First-principles data

crystal  system  theory  remark  result
molybdenum (100) surface, bare before adsorption, with 2.5 × 10¹⁴ Cl atoms/cm² adsorbed  surface unit cell of 0.79 nm²  r²SCAN+rVV10  r2SCAN+rVV10's magnetism here may be an artefact  mean Bader charge before modification of surface Mo bonded to 1 Cl of the added atoms -0.10 e; average Bader charge on surface Mo atoms with 1 added Cl, after surface modification 0.23 e; mean interatomic distance, prior to modification, along the Mo–Mo back bonds that stay intact, for surface Mo binding 1 added Cl 2.713 Å; mean interatomic distance along intact Mo–Mo back bonds in the modified surface, for surface Mo binding 1 added Cl 2.821 Å
H adsorbed on clean Si(100)-p(2×2) with tilted dimers, 13.5 atoms/nm²  surface unit cell of 1.18 nm²  r²SCAN+rVV10  a rebuilt layer, which a real surface needn't reach  ⟨q_Bader⟩ before modification, lifted surface Si bonded to 3 added H -0.35 e; mean Bader charge on the modified surface, lifted Si bonded to 3 added H 2.10 e; bond length d_avg before modification (unbroken backbonds to Si neighbors, lifted surface Si coordinated to 3 added H) 2.338 Å; post-modification mean bond distance of intact back bonds to Si for lifted surface Si coordinated by 3 added H 2.352 Å
Cl-substituted hydroxylated hexagonal La2O3(0001) (rearranged OH termination, 10.0 OH replaced per nm²)  surface unit cell of 1.20 nm²  r²SCAN+rVV10  a rebuilt layer, which a real surface needn't reach  ⟨q_Bader⟩ before modification, lifted surface La bonded to 4 added Cl 2.14 e; mean Bader charge on the modified surface, lifted La bonded to 4 added Cl 2.11 e; La–O bond length before modification, averaged over the intact back bonds of raised surface La bonded to 4 added Cl 2.552 Å; d_avg of uncleaved lanthanum–oxygen back bonds once the surface is modified (lifted surface La carrying 4 added Cl) 2.281 Å
Cl-adsorbed GaAs(110) (θ = 5.9 Cl/nm², initially adsorbate-free surface)  surface unit cell of 1.35 nm²  r²SCAN+rVV10  a rebuilt layer, which a real surface needn't reach  mean Bader charge before modification of surface Ga bonded to 1 Cl of the added atoms 0.70 e; average Bader charge on surface Ga atoms with 1 added Cl, after surface modification 0.91 e; average initial length of the Ga–As back bonds left unbroken by the modification, for surface Ga atoms that bond to 1 added Cl 2.438 Å; mean d(Ga–As) of intact back bonds, post-modification, surface Ga with 1 added Cl 2.443 Å
Cl adsorbed on clean Ge(100)-p(2×2) with tilted dimers, 4.7 atoms/nm²  surface unit cell of 1.28 nm²  r²SCAN+rVV10  -  mean Bader charge before modification of surface Ge bonded to 1 Cl of the added atoms 0.07 e; average Bader charge on surface Ge atoms with 1 added Cl, after surface modification 0.51 e; mean interatomic distance, prior to modification, along the Ge–Ge back bonds that stay intact, for surface Ge binding 1 added Cl 2.500 Å; mean interatomic distance along intact Ge–Ge back bonds in the modified surface, for surface Ge binding 1 added Cl 2.476 Å
aminated monoclinic HfO2(001), with 3.8 bridging NH2 and 3.8 bridging OH per nm², after replacing 2.8 NH2 per nm² by Cl  1.05 nm² cell  r²SCAN+rVV10  a rebuilt layer, which a real surface needn't reach; the starting surface has a lower form  mean Bader charge before modification of surface Hf bonded to 1 Cl of the added atoms 2.66 e; average Bader charge on surface Hf atoms with 1 added Cl, after surface modification 2.66 e; average initial length of the Hf–O back bonds left unbroken by the modification, for surface Hf atoms that bond to 1 added Cl 2.078 Å; mean d(Hf–O) of intact back bonds, post-modification, surface Hf with 1 added Cl 2.104 Å
HCl-covered GaN(10-10) (4.1 HCl/nm², initially bare)  surface unit cell of 0.99 nm²  r²SCAN+rVV10  -  mean Bader charge before modification of surface N bonded to 1 H of the added atoms -1.59 e; average Bader charge on surface N atoms with 1 added H, after surface modification -1.51 e; average initial length of the N–Ga back bonds left unbroken by the modification, for surface N atoms that bond to 1 added H 1.858 Å; mean d(N–Ga) of intact back bonds, post-modification, surface N with 1 added H 1.937 Å
initially bare Cu(111), after adsorbing 18.2 N per nm²  0.66 nm² cell  r²SCAN+rVV10  a rebuilt layer, which a real surface needn't reach  mean Bader charge before modification of surface Cu bonded to 2 N of the added atoms 0.00 e; average Bader charge on surface Cu atoms with 2 added N, after surface modification 0.50 e; mean interatomic distance, prior to modification, along the Cu–Cu back bonds that stay intact, for surface Cu binding 2 added N 2.514 Å; mean interatomic distance along intact Cu–Cu back bonds in the modified surface, for surface Cu binding 2 added N 2.676 Å
initially clean monoclinic ZrO2(-111) with 10.5 O per nm² each replaced by 2 F  surface unit cell of 1.33 nm²  r²SCAN+rVV10  a rebuilt layer, which a real surface needn't reach  ⟨q_Bader⟩ before modification, lifted surface Zr bonded to 7 added F 2.65 e; mean Bader charge on the modified surface, lifted Zr bonded to 7 added F 2.88 e
hydroxylated α-Al2O3(0001) (15.3 nm⁻² bridging OH) with 5.8 nm⁻² adsorbed HCl  surface unit cell of 1.37 nm²  r²SCAN+rVV10  -  mean Bader charge before modification of surface O bonded to 1 H of the added atoms -1.49 e; average Bader charge on surface O atoms with 1 added H, after surface modification -1.42 e; average initial length of the O–Al back bonds left unbroken by the modification, for surface O atoms that bond to 1 added H 1.874 Å; mean d(O–Al) of intact back bonds, post-modification, surface O with 1 added H 1.994 Å
initially bare Ir(111), after adsorbing 11.8 S per nm²  0.76 nm² cell  r²SCAN+rVV10  a rebuilt layer, which a real surface needn't reach  ⟨q_Bader⟩ before modification, lifted surface Ir bonded to 4 added S -0.07 e; mean Bader charge on the modified surface, lifted Ir bonded to 4 added S 0.39 e; bond length d_avg before modification (unbroken backbonds to Ir neighbors, lifted surface Ir coordinated to 4 added S) 2.711 Å; post-modification mean bond distance of intact back bonds to Ir for lifted surface Ir coordinated by 4 added S 2.887 Å
otherwise bare amorphous InGaZnO4 slab carrying 12.0 adsorbed HBr per nm²  surface unit cell of 1.16 nm²  r²SCAN+rVV10  a rebuilt layer, which a real surface needn't reach; one patch of a glass that a learned potential made  mean Bader charge before modification of surface O bonded to 1 H of the added atoms -1.27 e; average Bader charge on surface O atoms with 1 added H, after surface modification -1.28 e; mean length of the intact back bonds to Ga, In, Zn before the modification (surface O bonded to 1 H of the added atoms) 1.918 Å; mean length of the intact back bonds to Ga, In, Zn after the modification (surface O bonded to 1 H of the added atoms) 1.914 Å